First-principles data

We ran DFT (LDA) on Pd3Sn in #59 (same cell size and shape as Ag3Sn) and found that its calculated band gap is 0.0 eV.

When ordered Mg0.5Hg0.5Te in #31 (same cell size and shape as MgCdTe2) is calculated with BLYP, the calculated band gap is 0.3 eV.

We ran DFT-HSE06 on Ba6HfO8 in Fm-3m (at 4 GPa) and found that its calculated band gap is 3.9 eV.

We ran DFT-HSE06 on GaAl5P3Sb3 in Pmm2 and found that its calculated band gap is 0.8 eV.